Calculated properties

Within ωB97X-D3(BJ), the TS of the protolysis W(NH2)2Cl4(g) + NH3(g) → W(NH2)3Cl3(g) + HCl(g) (singlet path, step 1 of 2) is found to have a W–Cl distance (bond broken in the reaction) of 3.60 Å, a tungsten-chlorine bond order from Mayer analysis for the bond that the reaction breaks of 0.19, a H–N distance (bond broken in the reaction) of 1.06 Å, a hydrogen-nitrogen bond order from Mayer analysis for the bond that the reaction breaks of 0.81, a d(W–N) for the bond formed by the reaction of 2.20 Å and a bond order (Mayer) of the W–N bond formed on going from reactants to products of 0.65. Within ωB97X-D3(BJ), the protonolysis reaction WH2(O)Cl2(g) + H2(g) → WH3(O)Cl(g) + HCl(g) is found to have a r(W–Cl) of the reacting bond in the first reactant of 2.27 Å, a W–Cl Mayer bond order in the first reactant (reacting bond) of 1.09, a q(W) (Hirshfeld, reactant 1) of 0.60 e, an interatomic distance of the second reactant's H–H bond involved in the reaction of 0.76 Å and a Mayer bond order of the reactive hydrogen–hydrogen bond in reactant 2 of 1.00. Within ωB97X-D3(BJ), the WOCl4···CH3SH precursor complex on the gas-phase protolysis pathway to WO(CH3S)Cl3 + HCl (singlet) is found to have a W–Cl distance (bond broken in the reaction) of 2.30 Å, a tungsten-chlorine bond order from Mayer analysis for the bond that the reaction breaks of 1.06, a H–S distance (bond broken in the reaction) of 1.34 Å, a hydrogen-sulfur bond order from Mayer analysis for the bond that the reaction breaks of 0.95, a d(W–S) for the bond formed by the reaction of 2.81 Å and a bond order (Mayer) of the W–S bond formed on going from reactants to products of 0.41. the W(NH2)3Cl2···NH3 precursor complex on the gas-phase protolysis pathway to W(NH2)4Cl + HCl (doublet) was studied in ωB97X-D3(BJ), where its W–Cl distance (bond broken in the reaction) equals 2.36 Å, its tungsten-chlorine bond order from Mayer analysis for the bond that the reaction breaks equals 0.95, its H–N distance (bond broken in the reaction) equals 1.01 Å, its hydrogen-nitrogen bond order from Mayer analysis for the bond that the reaction breaks equals 0.96, its d(W–N) for the bond formed by the reaction equals 2.35 Å and its bond order (Mayer) of the W–N bond formed on going from reactants to products equals 0.39. Within ωB97X-D3(BJ), the gas-phase ligand exchange WO2Cl2 + SiH2I2 → WO2ClI + SiH2ClI is found to have a r(W–Cl) of the reacting bond in the first reactant of 2.25 Å, a W–Cl Mayer bond order in the first reactant (reacting bond) of 1.09, a q(W) (Hirshfeld, reactant 1) of 0.78 e, a d(Si–I) of the reacting bond in the second reactant of 2.41 Å, a Mayer bond order (MBO) of the reactive Si–I bond in the second reactant of 1.18 and a Hirshfeld (stockholder) charge of silicon in the second reactant of 0.24 e.